At the HSE06 on r2SCAN geometries level, an In atom (bonded to 5 O at 2.11 to 2.30 Å) in InGaZnO₄ in the amorphous phase (undefected host, quenched structure no. 7) (remark: such values missed their lab check, which had only other elements; a learned potential made the glass) shows a ¹¹⁵In quadrupole coupling C_Q (eQV_zz/h) of -144 MHz.